DFT results

Compound & Case & Functional & Remark & Oxygen-17 quadrupolar coupling C_Q [MHz] \\
\hline
InGaZnO4 (amorphous, low density, 5.53 g/cm³) & O atom (bonded to 1 In and 2 Ga; 3.79 Å from the defect) at interstitial H (charge +1; as a hydroxyl; nearest metals Ga at 2.4 Å, Ga at 2.6 Å, Zn at 2.6 Å, Zn at 2.9 Å and Ga at 3.0 Å) & HSE06 on r2SCAN geometries & such values missed their lab check; a learned potential made the glass & 5.39 \\